formula	symmetry	case	theory	result
Nb<sub>2</sub>Pd	I4/mmm, #139	-	DFT (r2SCAN)	average 700–1350 nm optical absorption per particle volume for a small spherical nanoparticle in water 3.5 μm² per μm³; average 400–700 nm optical absorption per particle volume for a small spherical nanoparticle in water 12.0 μm² per μm³
LiHfCu<sub>4</sub>	F-43m, #216	-	DFT (r2SCAN)	average 700–1350 nm optical absorption per particle volume for a small spherical nanoparticle in water 3.4 μm² per μm³; average 400–700 nm optical absorption per particle volume for a small spherical nanoparticle in water 20.6 μm² per μm³
Y<sub>5</sub>Se<sub>4</sub>	I4/m, #87	wavelength: 633, thickness: 10	DFT-PBEsol	average 700–1350 nm optical absorption per particle volume for a small spherical nanoparticle in water 6.4 μm² per μm³; avg. imaginary dielectric constant from band-to-band transitions (800–2500 nm) 31.2
CaNiIn<sub>2</sub>	Cmcm, #63	-	DFT (r2SCAN)	average 700–1350 nm optical absorption per particle volume for a small spherical nanoparticle in water 7.0 μm² per μm³; average 400–700 nm optical absorption per particle volume for a small spherical nanoparticle in water 16.0 μm² per μm³
NiHg<sub>2</sub>In<sub>2</sub>	Pn-3m, #224	-	DFT (r2SCAN)	average 700–1350 nm optical absorption per particle volume for a small spherical nanoparticle in water 4.2 μm² per μm³; average 400–700 nm optical absorption per particle volume for a small spherical nanoparticle in water 16.4 μm² per μm³
V<sub>2</sub>IrB<sub>2</sub>	P4/mbm, #127	-	DFT (r2SCAN)	average 700–1350 nm optical absorption per particle volume for a small spherical nanoparticle in water 4.2 μm² per μm³; average 400–700 nm optical absorption per particle volume for a small spherical nanoparticle in water 10.2 μm² per μm³
Y<sub>2</sub>NiGa<sub>3</sub>	P3m1, #156	-	DFT (r2SCAN)	average 700–1350 nm optical absorption per particle volume for a small spherical nanoparticle in water 5.5 μm² per μm³; average 400–700 nm optical absorption per particle volume for a small spherical nanoparticle in water 16.4 μm² per μm³
NiSb2	Pnnm	-	DFT (r2SCAN)	average 700–1350 nm optical absorption per particle volume for a small spherical nanoparticle in water 3.8 μm² per μm³; average 400–700 nm optical absorption per particle volume for a small spherical nanoparticle in water 9.7 μm² per μm³
ZrNiP<sub>8</sub>	P-31c, #163	-	DFT (r2SCAN)	average 700–1350 nm optical absorption per particle volume for a small spherical nanoparticle in water 7.5 μm² per μm³; average 400–700 nm optical absorption per particle volume for a small spherical nanoparticle in water 13.7 μm² per μm³
ThRu<sub>3</sub>Si<sub>2</sub>	P6/mmm, #191	wavelength: 633, thickness: 10	DFT-PBE	average 700–1350 nm optical absorption per particle volume for a small spherical nanoparticle in water 4.5 μm² per μm³; avg. imaginary dielectric constant from band-to-band transitions (800–2500 nm) 33.9
Pd2Sb2S5	P-3m1	-	DFT (r2SCAN)	average 700–1350 nm optical absorption per particle volume for a small spherical nanoparticle in water 4.9 μm² per μm³; average 400–700 nm optical absorption per particle volume for a small spherical nanoparticle in water 15.1 μm² per μm³
SrPt<sub>2</sub>Al<sub>2</sub>	I4/mmm, #139	-	DFT (r2SCAN)	average 700–1350 nm optical absorption per particle volume for a small spherical nanoparticle in water 4.1 μm² per μm³; average 400–700 nm optical absorption per particle volume for a small spherical nanoparticle in water 30.8 μm² per μm³
β1-NiZn	P4/mmm	-	DFT (r2SCAN)	average 700–1350 nm optical absorption per particle volume for a small spherical nanoparticle in water 5.2 μm² per μm³; average 400–700 nm optical absorption per particle volume for a small spherical nanoparticle in water 25.7 μm² per μm³
Li<sub>2</sub>PtSn	F-43m, #216	wavelength: 633, thickness: 10	DFT-PBE	average 700–1350 nm optical absorption per particle volume for a small spherical nanoparticle in water 2.2 μm² per μm³; avg. imaginary dielectric constant from band-to-band transitions (800–2500 nm) 16.8
CaNiGe	P4/nmm, #129	-	DFT (r2SCAN)	average 700–1350 nm optical absorption per particle volume for a small spherical nanoparticle in water 9.9 μm² per μm³; average 400–700 nm optical absorption per particle volume for a small spherical nanoparticle in water 23.4 μm² per μm³
PdAu<sub>2</sub>Cd	P4/mmm, #123	wavelength: 633, thickness: 10	DFT (r2SCAN)	average 700–1350 nm optical absorption per particle volume for a small spherical nanoparticle in water 3.6 μm² per μm³; avg. imaginary dielectric constant from band-to-band transitions (800–2500 nm) 30.3
Zr<sub>2</sub>MoRu	Fm-3m, #225	wavelength: 633, thickness: 10	DFT (r2SCAN)	average 700–1350 nm optical absorption per particle volume for a small spherical nanoparticle in water 5.7 μm² per μm³; avg. imaginary dielectric constant from band-to-band transitions (800–2500 nm) 32.8
copper dialuminide (CuAl<sub>2</sub>)	Pnma, #62	wavelength: 633, thickness: 10	DFT (r2SCAN)	average 700–1350 nm optical absorption per particle volume for a small spherical nanoparticle in water 2.4 μm² per μm³; avg. imaginary dielectric constant from band-to-band transitions (800–2500 nm) 47.5
Mg<sub>2</sub>NiPd	Fm-3m, #225	wavelength: 633, thickness: 10	DFT-PBEsol	average 700–1350 nm optical absorption per particle volume for a small spherical nanoparticle in water 5.3 μm² per μm³; avg. imaginary dielectric constant from band-to-band transitions (800–2500 nm) 15.9
tin antimonide (SnSb)	R3m, #160	-	r2SCAN+rVV10	average 700–1350 nm optical absorption per particle volume for a small spherical nanoparticle in water 1.3 μm² per μm³; average 400–700 nm optical absorption per particle volume for a small spherical nanoparticle in water 5.1 μm² per μm³
SrPt<sub>2</sub>Ga<sub>2</sub>	I4/mmm, #139	-	DFT (r2SCAN)	average 700–1350 nm optical absorption per particle volume for a small spherical nanoparticle in water 4.7 μm² per μm³; average 400–700 nm optical absorption per particle volume for a small spherical nanoparticle in water 25.3 μm² per μm³
Ga<sub>4</sub>Al<sub>6</sub>Sn	I4/mmm, #139	-	DFT (r2SCAN)	average 700–1350 nm optical absorption per particle volume for a small spherical nanoparticle in water 0.7 μm² per μm³; average 400–700 nm optical absorption per particle volume for a small spherical nanoparticle in water 2.3 μm² per μm³
Au<sub>2</sub>Sb<sub>4</sub>Te<sub>3</sub>	P-3m1, #164	-	DFT (r2SCAN)	average 700–1350 nm optical absorption per particle volume for a small spherical nanoparticle in water 1.3 μm² per μm³; average 400–700 nm optical absorption per particle volume for a small spherical nanoparticle in water 5.6 μm² per μm³
PtSeI	P4<sub>2</sub>/mmc, #131	-	r2SCAN+rVV10	average 700–1350 nm optical absorption per particle volume for a small spherical nanoparticle in water 1.1 μm² per μm³; average 400–700 nm optical absorption per particle volume for a small spherical nanoparticle in water 24.6 μm² per μm³
PdGa	Pm-3m	-	DFT (r2SCAN)	average 700–1350 nm optical absorption per particle volume for a small spherical nanoparticle in water 3.8 μm² per μm³; average 400–700 nm optical absorption per particle volume for a small spherical nanoparticle in water 25.9 μm² per μm³
ScIrSn<sub>4</sub>	P4/nbm, #125	-	DFT (r2SCAN)	average 700–1350 nm optical absorption per particle volume for a small spherical nanoparticle in water 5.0 μm² per μm³; average 400–700 nm optical absorption per particle volume for a small spherical nanoparticle in water 10.8 μm² per μm³
SrRh<sub>6</sub>As<sub>4</sub>	P-6m2, #187	-	DFT (r2SCAN)	average 700–1350 nm optical absorption per particle volume for a small spherical nanoparticle in water 4.8 μm² per μm³; average 400–700 nm optical absorption per particle volume for a small spherical nanoparticle in water 13.2 μm² per μm³
Ba<sub>2</sub>Pd<sub>4</sub>Sb<sub>2</sub>S	P-3m1, #164	wavelength: 633, thickness: 10	DFT-PBEsol	average 700–1350 nm optical absorption per particle volume for a small spherical nanoparticle in water 7.7 μm² per μm³; avg. imaginary dielectric constant from band-to-band transitions (800–2500 nm) 21.5
Nb<sub>3</sub>Mo<sub>4</sub>Pd	Im-3m, #229	wavelength: 633, thickness: 10	DFT (r2SCAN)	average 700–1350 nm optical absorption per particle volume for a small spherical nanoparticle in water 2.9 μm² per μm³; avg. imaginary dielectric constant from band-to-band transitions (800–2500 nm) 80.0
ScZr2Ru2Cu	P-3m1	wavelength: 633, thickness: 10	DFT-PBE	average 700–1350 nm optical absorption per particle volume for a small spherical nanoparticle in water 4.9 μm² per μm³; avg. imaginary dielectric constant from band-to-band transitions (800–2500 nm) 39.5
YNiZn	P-62m, #189	-	DFT (r2SCAN)	average 700–1350 nm optical absorption per particle volume for a small spherical nanoparticle in water 5.5 μm² per μm³; average 400–700 nm optical absorption per particle volume for a small spherical nanoparticle in water 17.1 μm² per μm³
CaIr<sub>2</sub>In<sub>7</sub>	I4/mmm, #139	-	DFT (r2SCAN)	average 700–1350 nm optical absorption per particle volume for a small spherical nanoparticle in water 5.1 μm² per μm³; average 400–700 nm optical absorption per particle volume for a small spherical nanoparticle in water 19.8 μm² per μm³